| compound | case | theory | remark | result |
|---|---|---|---|---|
| BSG oxide with a 4:15 B-to-Si atomic ratio (simulation cell Si₃₀B₈O₇₂) | reaction B-O + NH3 → B-NH2 + H-O of one molecule with one B-O bond, at one 1.36 Å bond picked as typical, with the attacked B bonded to 3 O, and the leaving O to 1 B and 1 Si at an angle of 125° to the bond, at the transition state | r2SCAN+rVV10 | the glass is a bond-switching model | Bader charge on B at the site of attack 2.39 e; Bader charge q(O) of the leaving atom -1.50 e; Bader charge on the N atom of the molecule -1.53 e; Bader charge q(H) of the transferred atom 0.61 e |
| H-containing amorphous SiBCN (8 at.% H, simulated as Si₂₈B₂₄N₅₄C₈H₁₀) | reaction B-N + NH3 → B-NH2 + H-N of one molecule with one B-N bond, at one 1.44 Å bond picked as typical, with the attacked B bonded to 2 N and 1 C, and the leaving N to 2 B and 1 Si at angles of 98° and 129° to the bond, at the transition state | r2SCAN+rVV10 | the glass is a bond-switching model; the attacked bond doesn't fully break | Bader charge on B at the site of attack 2.14 e; Bader charge q(N) of the leaving atom -2.13 e; Bader charge on the N atom of the molecule -1.47 e; Bader charge q(H) of the transferred atom 0.49 e |